First-principles data

formula & space group & system & theory & N(E) within ~0.2 eV of E$_F$ [states/eV per atom] & average Fermi velocity [10⁵ m/s] & strain energy per atom [meV per atom] & uniaxial stress σ (positive in tension) [GPa] \\
\hline
Zr$_2$CN & P4/mmm, no. 123 & +1.5% uniaxial strain along [001] & DFT (PBEsol) & 0.254 & 7.939 & 3.955 & 6.962 \\